Relaxed structures from a DFT study of interstitial B at the coincidence interface of NiAl(110) with O-terminated α-quartz SiO2(0001)

They can include metastable forms and reference structures, such as a clean host or a free molecule. Learned potentials proposed many of the starting structures, and made any amorphous part.

A slab (Al92BNi92O96Si40, net moment 2 μB), relaxed in r2SCAN with the first 54 atoms held:
321
Lattice="8.5906 0 0 0 20.2483 0 0 0 36.5" pbc="T T F"
Si 1.721 12.199 15.049
O 2.204 10.683 15.067
Si 1.805 7.101 15.336
Si 5.924 9.851 15.316
Si 1.688 17.089 15.341
Si 6.051 14.707 15.378
Si 6.151 19.43 15.353
Si 1.35 2.234 15.541
Si 5.831 4.633 15.468
O 5.475 0.411 16.125
O 1.165 8.38 16.137
O 6.087 8.532 16.229
O 5.422 11.062 16.289
O 6.557 13.489 16.318
O 2.344 15.921 16.283
O 1.01 3.581 16.354
O 2.326 6.003 16.386
O 5.229 15.69 16.383
O 0.728 17.831 16.438
O 6.41 18.176 16.367
O 6.87 3.853 16.504
Al 2.36 9.73 16.47
O 1.416 0.973 16.603
O 4.889 5.296 16.65
O 1.46 12.817 16.575
Al 8.49 4.444 17.481
Al 3.287 5 17.531
Al 5.874 12.322 17.498
Al 5.809 16.915 17.548
Al 3.006 16.685 17.829
Al 0.069 16.781 17.811
Al 0.117 0.612 17.944
Al 2.833 0.674 17.907
Al 5.644 0.659 17.853
Al 0.334 8.46 17.875
Al 0.188 12.48 17.932
Al 2.891 12.56 17.924
Ni 1.487 14.754 17.912
Al 5.774 8.43 17.958
Ni 4.417 14.513 18.017
Ni 7.367 14.653 18.017
Al 5.869 4.613 18.116
Ni 4.17 10.477 18.078
Ni 1.561 18.764 18.133
Ni 7.201 18.951 18.122
Ni 7.101 2.482 18.219
Ni 1.925 3.15 18.195
Ni 1.363 6.28 18.234
Ni 4.206 18.799 18.171
Ni 4.3 2.659 18.31
Ni 7.466 6.517 18.319
Ni 7.521 10.481 18.267
Ni 2.962 8.428 18.371
Ni 1.549 10.507 18.466
O 3.618 18.62 6.503
O 4.513 12.818 6.594
O 8.094 16.006 6.605
O 0.29 10.148 6.721
O 0.008 0.394 6.843
O 4.612 2.855 6.845
O 8.556 5.291 6.85
O 4.348 7.27 6.87
O 5.251 11.876 7.677
O 0.922 4.361 7.765
O 5.013 16.925 7.785
O 0.91 19.724 7.816
O 5.272 1.83 7.906
O 0.965 9.303 7.918
Si 7.526 16.323 8.049
Si 3.848 18.123 8.016
O 5.217 6.63 8.069
Si 4.049 12.869 8.143
Si 8.335 10.336 8.232
O 6.292 17.476 8.169
Si 8.287 0.369 8.429
Si 4.066 2.82 8.366
Si 8.296 5.2 8.44
Si 3.971 7.627 8.402
O 2.628 12.287 8.579
O 6.915 9.77 8.677
O 6.96 14.954 8.741
O 2.579 17.403 8.698
O 2.62 2.279 8.757
O 7.056 4.422 9.072
O 2.668 7.04 9.105
O 4.365 9.04 9.066
O 0.115 11.642 9.106
O 4.422 14.099 9.108
O 8.552 17.043 9.09
O 4.402 19.228 9.071
O 7.014 19.92 9.057
O 0.128 1.6 9.385
O 4.447 3.979 9.425
O 0.092 6.422 9.422
Si 5.734 9.573 9.749
Si 1.528 12.127 9.747
Si 5.807 14.618 9.795
Si 1.382 17.334 9.763
Si 5.694 19.638 9.929
Si 1.565 2.074 9.953
Si 5.845 4.386 10.131
Si 1.427 6.997 10.13
O 5.404 10.953 10.512
O 1.347 13.516 10.525
O 1.286 18.723 10.612
O 5.352 0.793 10.682
O 1.101 8.476 10.689
O 5.47 15.913 10.69
O 1.327 3.46 10.763
O 5.668 5.838 10.816
O 6.234 8.461 10.814
O 2.007 10.985 10.79
O 6.307 13.432 10.78
O 1.713 16.148 10.813
O 2.147 0.957 10.962
O 5.999 18.516 11.058
O 6.157 3.275 11.269
O 1.823 5.998 11.356
Si 1.655 9.666 11.636
Si 5.829 12.111 11.555
Si 1.589 14.736 11.551
Si 6.063 7.13 11.69
Si 5.788 17.074 11.746
Si 1.777 19.813 11.689
Si 5.725 1.824 11.849
Si 1.515 4.523 11.953
O 3.014 9.155 12.33
O 2.978 14.537 12.372
O 7.461 6.892 12.469
O 7.064 11.631 12.46
O 4.531 12.422 12.476
O 0.285 14.747 12.534
O 3.07 19.315 12.512
O 7.151 16.767 12.577
O 4.382 2.006 12.743
O 0.518 10.003 12.728
O 4.487 17.105 12.73
O 0.581 20.117 12.73
O 6.929 1.279 12.766
O 0.125 4.592 12.815
O 4.873 7.338 12.764
O 2.749 4.112 12.925
Si 3.886 13.626 13.338
Si 3.949 8.472 13.431
Si 8.174 15.881 13.443
Si 8.122 11.023 13.493
Si 3.876 18.368 13.533
Si 8.121 0.66 13.641
Si 8.047 5.868 13.561
Si 3.683 3.058 13.72
O 0.822 16.733 14.042
O 4.851 9.607 14.132
O 5.102 14.36 14.114
O 5.176 19.107 14.118
O 0.358 12.251 14.18
O 0.23 1.9 14.435
O 0.664 6.548 14.374
O 4.873 3.826 14.5
O 2.901 13.115 14.499
O 6.825 5.526 14.576
O 3.068 7.731 14.57
O 7.354 10.218 14.66
O 7.588 19.859 14.744
O 2.796 2.309 14.84
O 7.402 15.331 14.755
O 2.925 17.975 14.787
Ni 7.175 16.692 19.717
Ni 4.481 12.612 19.768
Ni 7.214 12.615 19.831
Ni 1.527 16.65 19.846
Ni 4.456 16.674 19.771
Ni 7.218 0.533 19.923
Al 0.119 14.62 19.904
Al 2.965 14.633 19.873
Al 5.851 14.642 19.904
Ni 1.522 0.436 19.984
Ni 4.359 0.497 19.989
Al 0.157 2.539 19.966
Ni 7.335 4.527 20.034
Ni 4.3 4.557 20.019
Al 5.812 6.529 20.041
Al 2.988 6.612 20.009
Ni 7.274 8.547 19.993
Al 5.838 10.588 19.983
Ni 1.551 12.591 20.023
Al 0.062 18.7 19.979
Al 2.928 18.687 20.048
Al 5.795 18.743 19.985
Al 5.794 2.548 20.133
Ni 1.554 4.576 20.146
Ni 4.517 8.579 20.132
Al 2.913 2.483 20.18
Al 0.155 6.568 20.219
Ni 1.476 8.592 20.245
Al 0.075 10.596 20.24
Al 3.06 10.556 20.169
Ni 1.546 14.632 21.892
Ni 4.414 14.649 21.898
Ni 7.242 14.65 21.93
Al 2.983 16.648 21.9
Al 0.071 16.653 21.886
Al 5.825 16.67 21.906
Al 0.084 0.475 21.989
Al 2.953 0.465 22.05
Al 5.809 0.478 22.02
Ni 7.278 2.487 22.039
Al 0.078 12.639 22.023
Al 3.016 12.629 22
Al 5.822 12.634 21.958
Ni 1.512 18.674 21.978
Ni 4.4 18.678 21.996
Ni 7.226 18.697 21.985
Ni 1.488 2.497 22.101
Ni 4.386 2.509 22.102
Al 0.099 4.526 22.127
Al 2.963 4.535 22.128
Al 5.831 4.522 22.078
Ni 4.408 6.545 22.054
Ni 7.232 6.526 22.098
Ni 1.583 6.558 22.141
Al 2.995 8.57 22.132
Al 5.867 8.563 22.105
Ni 1.567 10.609 22.137
Ni 4.457 10.594 22.108
Ni 7.205 10.625 22.115
Al 0.076 8.572 22.158
Ni 1.544 16.648 23.898
Al 0.134 18.691 23.926
Ni 1.524 0.507 24.047
Ni 7.244 0.465 24.013
Ni 1.56 12.611 24.041
Al 0.102 14.637 23.963
Al 2.966 14.64 23.953
Al 5.822 14.657 23.958
Ni 4.395 16.679 23.984
Ni 7.238 16.661 23.959
Al 2.95 18.697 23.996
Al 5.795 18.692 24.033
Ni 4.395 0.478 24.081
Al 0.077 2.518 24.111
Al 2.959 2.508 24.113
Al 5.837 2.486 24.113
Ni 4.418 4.513 24.128
Al 0.099 6.549 24.136
Al 2.994 6.547 24.149
Al 5.821 6.543 24.142
Ni 4.418 8.57 24.127
Al 0.095 10.605 24.105
Al 2.985 10.6 24.106
Al 5.836 10.606 24.129
Ni 4.421 12.614 24.086
Ni 7.216 12.631 24.06
Ni 1.527 4.543 24.163
Ni 7.245 4.528 24.179
Ni 1.536 8.577 24.163
Ni 7.261 8.573 24.153
Ni 7.408 18.673 25.829
Ni 4.37 14.7 25.933
Al 0.159 16.654 25.915
Al 0.083 0.501 26.015
Al 0.095 12.635 26.013
Ni 1.549 14.631 26.005
Ni 7.264 14.67 25.976
Al 2.91 16.676 25.993
Ni 1.508 18.727 26.002
Ni 4.24 18.697 26.044
Al 5.838 0.382 26.126
Al 2.941 0.488 26.093
Ni 4.408 2.447 26.148
Ni 1.525 2.511 26.121
Ni 7.239 2.501 26.146
Al 2.982 4.51 26.147
Ni 1.57 6.561 26.137
Ni 7.237 6.555 26.145
Al 2.99 8.588 26.136
Al 5.816 8.587 26.142
Ni 1.531 10.604 26.108
Ni 4.404 10.617 26.089
Ni 7.26 10.619 26.111
Al 3.003 12.637 26.119
Al 5.778 16.699 26.078
Al 5.805 4.517 26.188
Al 0.104 4.556 26.203
Ni 4.396 6.551 26.2
Al 0.102 8.553 26.185
Al 5.769 12.713 26.218
Ni 6.012 18.607 27.726
Ni 7.42 16.595 27.843
Ni 1.502 12.66 27.939
Ni 1.45 0.524 27.969
Ni 7.351 0.594 28.034
Ni 7.335 12.629 27.953
Ni 5.749 14.838 27.963
Ni 1.445 16.633 28.019
Al 8.546 18.765 28.017
Ni 4.335 0.252 28.137
Ni 1.6 4.492 28.075
Ni 0.121 6.475 28.113
Ni 1.574 8.641 28.087
Ni 4.384 8.668 28.074
Ni 7.243 8.658 28.089
Al 0.076 14.581 28.098
Al 3.063 14.658 28.06
Ni 4.173 16.867 28.069
Al 2.972 2.45 28.229
Al 5.793 2.419 28.207
Al 0.105 2.559 28.25
Ni 4.358 4.536 28.174
Ni 7.214 4.517 28.155
Al 5.888 6.657 28.23
Al 0.116 10.675 28.217
Al 2.96 10.681 28.166
Al 5.842 10.652 28.157
Al 2.637 18.723 28.21
Al 2.893 6.588 28.277
B 4.596 18.608 29.038
Al 5.915 16.921 29.664
Al 0.105 8.009 29.791
Al 6.138 19.926 29.755
Al 8.545 16.746 29.929
Al 5.809 4.544 30.011

A slab (Al92BNi92O96Si40, net moment 1.9 μB), relaxed in r2SCAN with the first 54 atoms held:
321
Lattice="8.5906 0 0 0 20.2483 0 0 0 36.5" pbc="T T F"
Si 1.721 12.199 15.049
O 2.204 10.683 15.067
Si 1.805 7.101 15.336
Si 5.924 9.851 15.316
Si 1.688 17.089 15.341
Si 6.051 14.707 15.378
Si 6.151 19.43 15.353
Si 1.35 2.234 15.541
Si 5.831 4.633 15.468
O 5.475 0.411 16.125
O 1.165 8.38 16.137
O 6.087 8.532 16.229
O 5.422 11.062 16.289
O 6.557 13.489 16.318
O 2.344 15.921 16.283
O 1.01 3.581 16.354
O 2.326 6.003 16.386
O 5.229 15.69 16.383
O 0.728 17.831 16.438
O 6.41 18.176 16.367
O 6.87 3.853 16.504
Al 2.36 9.73 16.47
O 1.416 0.973 16.603
O 4.889 5.296 16.65
O 1.46 12.817 16.575
Al 8.49 4.444 17.481
Al 3.287 5 17.531
Al 5.874 12.322 17.498
Al 5.809 16.915 17.548
Al 3.006 16.685 17.829
Al 0.069 16.781 17.811
Al 0.117 0.612 17.944
Al 2.833 0.674 17.907
Al 5.644 0.659 17.853
Al 0.334 8.46 17.875
Al 0.188 12.48 17.932
Al 2.891 12.56 17.924
Ni 1.487 14.754 17.912
Al 5.774 8.43 17.958
Ni 4.417 14.513 18.017
Ni 7.367 14.653 18.017
Al 5.869 4.613 18.116
Ni 4.17 10.477 18.078
Ni 1.561 18.764 18.133
Ni 7.201 18.951 18.122
Ni 7.101 2.482 18.219
Ni 1.925 3.15 18.195
Ni 1.363 6.28 18.234
Ni 4.206 18.799 18.171
Ni 4.3 2.659 18.31
Ni 7.466 6.517 18.319
Ni 7.521 10.481 18.267
Ni 2.962 8.428 18.371
Ni 1.549 10.507 18.466
O 3.618 18.618 6.504
O 4.516 12.813 6.595
O 8.091 16.009 6.604
O 0.291 10.148 6.721
O 0.008 0.394 6.844
O 4.613 2.851 6.846
O 8.555 5.295 6.849
O 4.351 7.266 6.872
O 5.252 11.873 7.68
O 0.921 4.363 7.764
O 5.013 16.925 7.788
O 0.911 19.724 7.816
O 5.272 1.827 7.908
O 0.967 9.304 7.919
Si 7.526 16.325 8.05
Si 3.848 18.122 8.016
O 5.218 6.628 8.074
Si 4.051 12.867 8.143
Si 8.336 10.336 8.233
O 6.291 17.476 8.174
Si 8.287 0.368 8.43
Si 4.066 2.817 8.366
Si 8.296 5.201 8.44
Si 3.972 7.626 8.402
O 2.629 12.286 8.58
O 6.918 9.769 8.679
O 6.963 14.955 8.741
O 2.579 17.402 8.699
O 2.62 2.278 8.757
O 7.056 4.423 9.072
O 2.668 7.041 9.104
O 4.365 9.041 9.064
O 0.115 11.643 9.106
O 4.425 14.098 9.106
O 8.552 17.046 9.09
O 4.402 19.228 9.071
O 7.016 19.919 9.059
O 0.128 1.6 9.386
O 4.447 3.978 9.424
O 0.092 6.423 9.422
Si 5.734 9.573 9.749
Si 1.529 12.128 9.748
Si 5.809 14.617 9.794
Si 1.381 17.336 9.764
Si 5.694 19.637 9.929
Si 1.565 2.074 9.953
Si 5.845 4.385 10.13
Si 1.427 6.998 10.13
O 5.403 10.952 10.513
O 1.348 13.519 10.524
O 1.287 18.726 10.611
O 5.351 0.791 10.683
O 1.102 8.477 10.688
O 5.471 15.911 10.691
O 1.328 3.461 10.762
O 5.668 5.836 10.817
O 6.232 8.459 10.813
O 2.006 10.987 10.791
O 6.309 13.431 10.778
O 1.71 16.151 10.816
O 2.147 0.96 10.964
O 6 18.514 11.058
O 6.157 3.273 11.268
O 1.823 5.999 11.356
Si 1.655 9.666 11.636
Si 5.83 12.111 11.555
Si 1.588 14.737 11.551
Si 6.062 7.128 11.69
Si 5.788 17.073 11.746
Si 1.778 19.814 11.689
Si 5.725 1.823 11.849
Si 1.516 4.524 11.953
O 3.014 9.156 12.329
O 2.978 14.538 12.371
O 7.461 6.892 12.469
O 7.064 11.631 12.46
O 4.532 12.423 12.474
O 0.285 14.745 12.535
O 3.071 19.315 12.512
O 7.151 16.767 12.577
O 4.382 2.006 12.744
O 0.518 10.003 12.729
O 4.487 17.105 12.73
O 0.582 20.116 12.732
O 6.929 1.279 12.766
O 0.125 4.592 12.814
O 4.872 7.338 12.764
O 2.749 4.112 12.925
Si 3.886 13.627 13.338
Si 3.948 8.472 13.431
Si 8.174 15.881 13.444
Si 8.122 11.023 13.493
Si 3.877 18.368 13.533
Si 8.122 0.66 13.641
Si 8.047 5.868 13.561
Si 3.683 3.058 13.719
O 0.822 16.733 14.042
O 4.851 9.607 14.132
O 5.101 14.361 14.114
O 5.176 19.107 14.118
O 0.358 12.251 14.18
O 0.23 1.9 14.435
O 0.664 6.548 14.374
O 4.873 3.827 14.5
O 2.901 13.115 14.499
O 6.825 5.526 14.576
O 3.068 7.731 14.569
O 7.354 10.218 14.66
O 7.588 19.859 14.745
O 2.796 2.309 14.84
O 7.402 15.331 14.755
O 2.925 17.974 14.787
Ni 7.173 16.691 19.708
Ni 4.483 12.615 19.761
Ni 7.215 12.616 19.829
Ni 4.454 16.681 19.781
Ni 7.222 0.536 19.931
Al 0.117 14.625 19.904
Al 2.968 14.638 19.874
Al 5.852 14.646 19.903
Ni 1.527 16.654 19.852
Ni 1.515 0.438 19.987
Ni 4.36 0.497 19.989
Al 0.159 2.543 19.964
Ni 7.339 4.531 20.025
Ni 4.298 4.556 20.018
Al 5.811 6.53 20.038
Al 2.989 6.613 20.007
Ni 7.272 8.548 19.996
Al 5.837 10.589 19.979
Ni 1.551 12.599 20.018
Al 0.059 18.7 19.985
Al 5.802 18.745 19.99
Al 5.796 2.55 20.131
Ni 1.556 4.579 20.141
Ni 4.517 8.582 20.128
Al 2.921 18.692 20.06
Al 2.912 2.482 20.18
Al 0.157 6.572 20.217
Ni 1.479 8.595 20.244
Al 0.077 10.596 20.237
Al 3.06 10.56 20.166
Al 5.82 12.637 21.95
Ni 1.544 14.644 21.888
Ni 7.239 14.649 21.932
Ni 4.421 14.663 21.901
Al 0.055 16.659 21.89
Al 2.984 16.66 21.911
Al 5.839 16.677 21.908
Al 0.076 0.479 22.008
Al 2.944 0.461 22.045
Al 5.825 0.484 22.023
Ni 7.284 2.511 22.029
Al 0.078 12.642 22.01
Al 3.022 12.637 21.987
Ni 1.477 18.674 22.009
Ni 4.418 18.683 21.998
Ni 7.242 18.711 22.015
Ni 1.482 2.494 22.097
Ni 4.389 2.502 22.095
Al 0.104 4.532 22.119
Al 2.962 4.533 22.126
Al 5.829 4.526 22.073
Ni 4.407 6.544 22.053
Ni 7.231 6.533 22.092
Ni 1.586 6.562 22.135
Al 2.996 8.573 22.131
Al 5.865 8.564 22.103
Ni 1.573 10.616 22.132
Ni 4.456 10.596 22.104
Ni 7.202 10.626 22.104
Al 0.078 8.576 22.154
Al 0.1 14.64 23.95
Al 2.973 14.648 23.938
Ni 1.507 16.66 23.892
Ni 1.511 0.487 24.049
Ni 4.403 0.478 24.038
Ni 1.564 12.616 24.015
Ni 7.218 12.623 24.039
Al 5.826 14.651 23.972
Ni 4.438 16.68 23.985
Ni 7.228 16.659 24.003
Al 0.08 18.692 24.022
Al 2.963 18.698 23.983
Al 5.828 18.691 24.046
Ni 7.248 0.472 24.062
Al 0.088 2.516 24.112
Al 2.948 2.504 24.103
Al 5.839 2.494 24.102
Ni 4.414 4.503 24.133
Al 2.995 6.548 24.145
Al 5.82 6.542 24.137
Al 0.099 6.553 24.129
Ni 4.418 8.568 24.127
Ni 7.262 8.573 24.147
Al 0.098 10.603 24.092
Al 2.986 10.601 24.1
Al 5.835 10.606 24.12
Ni 4.423 12.618 24.074
Ni 1.526 4.549 24.153
Ni 7.252 4.53 24.162
Ni 1.536 8.579 24.164
Ni 4.358 14.684 25.939
Al 0.129 16.658 25.945
Al 2.922 16.67 25.89
Al 0.104 12.627 25.984
Ni 1.541 14.618 25.957
Ni 7.296 14.641 25.959
Ni 1.562 18.729 25.985
Ni 4.333 18.693 26.007
Al 5.79 0.417 26.091
Al 0.131 0.489 26.052
Al 2.945 0.491 26.065
Ni 1.534 2.511 26.141
Ni 4.387 2.49 26.121
Ni 7.255 2.479 26.132
Al 2.975 4.531 26.142
Ni 1.566 6.571 26.132
Ni 7.237 6.556 26.139
Al 2.99 8.595 26.135
Al 5.82 8.593 26.137
Ni 1.529 10.602 26.103
Ni 4.407 10.617 26.081
Ni 7.263 10.62 26.095
Al 2.996 12.624 26.095
Ni 7.289 18.682 26.059
Al 5.814 4.53 26.176
Al 0.102 4.559 26.182
Ni 4.399 6.569 26.199
Al 0.098 8.557 26.185
Al 5.772 12.706 26.199
Al 5.833 16.676 26.179
Ni 1.577 16.638 27.85
Ni 1.476 12.653 27.923
Ni 7.363 12.652 27.921
Ni 5.857 14.833 27.941
Ni 4.055 16.624 27.95
Ni 4.332 0.536 28.038
Ni 7.291 0.482 27.951
Al 0.258 18.697 28
Ni 1.522 0.527 28.121
Ni 1.577 4.527 28.061
Ni 0.111 6.501 28.105
Ni 1.572 8.66 28.086
Ni 4.391 8.691 28.07
Ni 7.233 8.68 28.09
Al 5.847 10.681 28.147
Al 3.006 14.541 28.06
Al 0.1 14.633 28.115
Ni 7.613 16.714 28.087
Ni 5.718 18.581 28.087
Al 2.972 2.543 28.25
Al 5.814 2.484 28.157
Al 0.101 2.55 28.225
Ni 7.236 4.519 28.151
Ni 4.36 4.618 28.164
Al 5.9 6.674 28.234
Al 0.107 10.678 28.218
Al 2.959 10.7 28.159
Al 3.025 18.74 28.151
Al 2.882 6.619 28.274
B 5.802 16.654 28.599
Al 5.795 0.092 29.791
Al 0.099 8.031 29.787
Al 8.566 0.222 29.977
Al 5.816 4.54 29.999
Al 7.176 18.105 29.954

A slab (Al92Ni92O96Si40, net moment 2.4 μB), relaxed in r2SCAN with the first 54 atoms held:
320
Lattice="8.5906 0 0 0 20.2483 0 0 0 36.5" pbc="T T F"
Si 1.721 12.199 15.049
O 2.204 10.683 15.067
Si 1.805 7.101 15.336
Si 5.924 9.851 15.316
Si 1.688 17.089 15.341
Si 6.051 14.707 15.378
Si 6.151 19.43 15.353
Si 1.35 2.234 15.541
Si 5.831 4.633 15.468
O 5.475 0.411 16.125
O 1.165 8.38 16.137
O 6.087 8.532 16.229
O 5.422 11.062 16.289
O 6.557 13.489 16.318
O 2.344 15.921 16.283
O 1.01 3.581 16.354
O 2.326 6.003 16.386
O 5.229 15.69 16.383
O 0.728 17.831 16.438
O 6.41 18.176 16.367
O 6.87 3.853 16.504
Al 2.36 9.73 16.47
O 1.416 0.973 16.603
O 4.889 5.296 16.65
O 1.46 12.817 16.575
Al 8.49 4.444 17.481
Al 3.287 5 17.531
Al 5.874 12.322 17.498
Al 5.809 16.915 17.548
Al 3.006 16.685 17.829
Al 0.069 16.781 17.811
Al 0.117 0.612 17.944
Al 2.833 0.674 17.907
Al 5.644 0.659 17.853
Al 0.334 8.46 17.875
Al 0.188 12.48 17.932
Al 2.891 12.56 17.924
Ni 1.487 14.754 17.912
Al 5.774 8.43 17.958
Ni 4.417 14.513 18.017
Ni 7.367 14.653 18.017
Al 5.869 4.613 18.116
Ni 4.17 10.477 18.078
Ni 1.561 18.764 18.133
Ni 7.201 18.951 18.122
Ni 7.101 2.482 18.219
Ni 1.925 3.15 18.195
Ni 1.363 6.28 18.234
Ni 4.206 18.799 18.171
Ni 4.3 2.659 18.31
Ni 7.466 6.517 18.319
Ni 7.521 10.481 18.267
Ni 2.962 8.428 18.371
Ni 1.549 10.507 18.466
O 3.619 18.62 6.504
O 4.514 12.817 6.594
O 8.089 16.01 6.603
O 0.29 10.149 6.72
O 0.011 0.391 6.844
O 4.613 2.853 6.845
O 8.557 5.291 6.85
O 4.348 7.271 6.869
O 5.251 11.876 7.678
O 0.922 4.361 7.765
O 5.011 16.924 7.788
O 0.913 19.723 7.819
O 5.273 1.829 7.906
O 0.965 9.303 7.918
Si 7.525 16.325 8.049
Si 3.848 18.123 8.016
O 5.216 6.63 8.067
Si 4.05 12.869 8.143
Si 8.335 10.337 8.232
O 6.29 17.476 8.169
Si 8.288 0.368 8.43
Si 4.066 2.819 8.366
Si 8.296 5.199 8.44
Si 3.971 7.627 8.401
O 2.628 12.288 8.579
O 6.916 9.771 8.677
O 6.961 14.956 8.741
O 2.578 17.403 8.699
O 2.62 2.278 8.757
O 7.056 4.422 9.072
O 2.668 7.04 9.104
O 4.365 9.04 9.066
O 0.115 11.643 9.105
O 4.423 14.1 9.107
O 8.552 17.044 9.09
O 4.402 19.229 9.072
O 7.014 19.919 9.057
O 0.128 1.599 9.386
O 4.447 3.978 9.424
O 0.092 6.422 9.422
Si 5.734 9.573 9.749
Si 1.528 12.128 9.747
Si 5.807 14.618 9.795
Si 1.381 17.335 9.763
Si 5.694 19.638 9.929
Si 1.565 2.074 9.953
Si 5.845 4.386 10.13
Si 1.427 6.997 10.13
O 5.403 10.953 10.513
O 1.347 13.518 10.525
O 1.286 18.725 10.612
O 5.352 0.792 10.682
O 1.102 8.476 10.688
O 5.47 15.913 10.691
O 1.328 3.46 10.762
O 5.668 5.838 10.815
O 6.235 8.461 10.813
O 2.006 10.986 10.789
O 6.307 13.432 10.778
O 1.712 16.149 10.815
O 2.147 0.958 10.963
O 6 18.515 11.057
O 6.157 3.275 11.268
O 1.823 5.998 11.356
Si 1.654 9.666 11.635
Si 5.829 12.111 11.555
Si 1.588 14.736 11.551
Si 6.063 7.129 11.689
Si 5.788 17.074 11.746
Si 1.777 19.813 11.689
Si 5.725 1.824 11.849
Si 1.516 4.523 11.953
O 3.014 9.156 12.33
O 2.977 14.537 12.372
O 7.461 6.892 12.468
O 7.064 11.632 12.46
O 4.531 12.423 12.475
O 0.285 14.746 12.534
O 3.07 19.315 12.512
O 7.151 16.768 12.577
O 4.382 2.006 12.743
O 0.517 10.003 12.728
O 4.487 17.106 12.73
O 0.581 20.117 12.731
O 6.929 1.28 12.767
O 0.125 4.592 12.815
O 4.872 7.339 12.762
O 2.749 4.112 12.926
Si 3.886 13.626 13.338
Si 3.948 8.472 13.431
Si 8.174 15.881 13.443
Si 8.121 11.024 13.493
Si 3.876 18.368 13.533
Si 8.121 0.66 13.641
Si 8.047 5.868 13.561
Si 3.683 3.058 13.72
O 0.822 16.733 14.042
O 4.851 9.607 14.132
O 5.101 14.36 14.114
O 5.176 19.108 14.118
O 0.358 12.251 14.18
O 0.23 1.9 14.435
O 0.664 6.548 14.374
O 4.873 3.826 14.5
O 2.901 13.115 14.499
O 6.825 5.526 14.576
O 3.068 7.73 14.569
O 7.354 10.218 14.659
O 7.588 19.859 14.745
O 2.796 2.309 14.84
O 7.402 15.331 14.755
O 2.925 17.975 14.787
Ni 7.175 16.691 19.708
Ni 4.483 12.616 19.763
Ni 7.217 12.617 19.831
Ni 1.527 16.652 19.85
Ni 4.452 16.681 19.778
Ni 7.223 0.535 19.932
Al 0.121 14.624 19.901
Al 2.966 14.637 19.871
Al 5.852 14.647 19.899
Ni 1.514 0.443 19.987
Ni 4.358 0.495 19.991
Al 0.157 2.544 19.965
Ni 7.336 4.533 20.024
Ni 4.299 4.557 20.019
Al 5.81 6.53 20.039
Al 2.989 6.614 20.008
Ni 7.273 8.546 19.995
Al 5.838 10.59 19.981
Ni 1.552 12.594 20.017
Al 0.062 18.7 19.984
Al 5.802 18.745 19.988
Al 5.794 2.548 20.133
Ni 1.556 4.579 20.142
Ni 4.518 8.582 20.128
Al 2.917 18.692 20.057
Al 2.913 2.483 20.181
Al 0.157 6.572 20.217
Ni 1.48 8.594 20.246
Al 0.077 10.595 20.238
Al 3.062 10.559 20.168
Al 5.822 12.639 21.949
Ni 1.548 14.636 21.886
Ni 4.414 14.665 21.889
Ni 7.25 14.652 21.919
Al 0.074 16.658 21.894
Al 2.971 16.658 21.911
Al 5.839 16.678 21.897
Al 0.075 0.478 22.011
Al 2.941 0.462 22.047
Al 5.824 0.48 22.025
Ni 7.28 2.505 22.033
Al 0.082 12.641 22.013
Al 3.022 12.636 21.99
Ni 1.479 18.678 22.016
Ni 4.405 18.68 21.988
Ni 7.251 18.705 22.005
Ni 1.479 2.497 22.095
Ni 4.389 2.495 22.101
Al 0.1 4.53 22.118
Al 2.963 4.532 22.127
Al 5.828 4.523 22.076
Ni 4.408 6.543 22.052
Ni 7.23 6.531 22.092
Ni 1.586 6.561 22.138
Al 2.998 8.572 22.132
Al 5.865 8.566 22.105
Ni 1.573 10.614 22.134
Ni 4.457 10.6 22.11
Ni 7.204 10.63 22.112
Al 0.077 8.576 22.156
Al 2.972 14.649 23.942
Al 5.828 14.654 23.934
Ni 1.521 16.66 23.941
Ni 4.393 0.478 24.043
Ni 1.567 12.619 24.026
Ni 7.222 12.628 24.045
Al 0.111 14.642 23.951
Ni 4.415 16.68 23.962
Ni 7.251 16.655 23.969
Al 0.085 18.686 24.029
Al 2.949 18.695 23.991
Al 5.824 18.693 24.01
Ni 1.507 0.484 24.055
Ni 7.248 0.463 24.074
Al 0.083 2.512 24.111
Al 2.943 2.503 24.104
Al 5.836 2.491 24.108
Ni 4.412 4.5 24.137
Ni 1.524 4.55 24.149
Al 2.997 6.547 24.146
Al 5.819 6.541 24.138
Al 0.096 6.552 24.129
Ni 4.419 8.568 24.129
Al 0.1 10.604 24.097
Al 2.987 10.601 24.103
Al 5.839 10.604 24.127
Ni 4.425 12.618 24.079
Ni 7.249 4.526 24.164
Ni 1.536 8.575 24.162
Ni 7.264 8.573 24.151
Ni 4.397 14.675 25.914
Ni 7.275 14.652 25.929
Al 0.109 12.638 25.994
Ni 1.55 14.637 25.977
Al 0.114 16.655 25.988
Al 2.978 16.668 25.966
Al 5.825 16.684 26.044
Ni 1.557 18.701 26.032
Ni 4.341 18.714 25.966
Ni 7.259 18.687 26.027
Al 5.788 0.431 26.098
Al 0.128 0.473 26.059
Al 2.927 0.485 26.071
Ni 1.522 2.509 26.13
Ni 4.373 2.488 26.128
Ni 7.259 2.48 26.137
Al 2.968 4.529 26.144
Ni 1.566 6.567 26.131
Ni 7.236 6.557 26.14
Al 2.99 8.593 26.136
Al 5.82 8.594 26.141
Ni 1.534 10.605 26.101
Ni 4.402 10.617 26.088
Ni 7.275 10.616 26.107
Al 2.998 12.632 26.104
Al 5.812 4.527 26.179
Al 0.1 4.557 26.183
Ni 4.398 6.566 26.202
Al 0.103 8.555 26.19
Al 5.787 12.682 26.188
Ni 7.367 12.645 27.935
Ni 1.479 12.699 27.932
Ni 5.842 14.636 27.895
Ni 1.613 16.624 27.889
Ni 4.377 16.63 27.927
Ni 4.306 0.535 28.034
Ni 7.301 0.511 27.959
Al 3.071 14.6 28.042
Ni 7.269 16.656 27.972
Al 0.149 18.596 28.003
Ni 5.716 18.677 28.007
Ni 1.491 0.453 28.124
Ni 1.567 4.512 28.065
Ni 0.114 6.5 28.106
Ni 1.579 8.667 28.089
Ni 4.387 8.69 28.073
Ni 7.237 8.684 28.094
Al 0.051 14.68 28.1
Al 3.058 18.68 28.132
Al 0.105 2.529 28.234
Al 2.946 2.522 28.248
Al 5.802 2.484 28.158
Ni 7.239 4.515 28.152
Ni 4.354 4.608 28.165
Al 5.9 6.673 28.233
Al 0.128 10.687 28.22
Al 2.958 10.711 28.161
Al 5.847 10.679 28.153
Al 2.875 6.612 28.275
Al 5.774 0.067 29.778
Al 0.107 8.032 29.786
Al 6.968 17.979 29.89
Al 8.519 0.107 29.978
Al 5.815 4.545 29.998
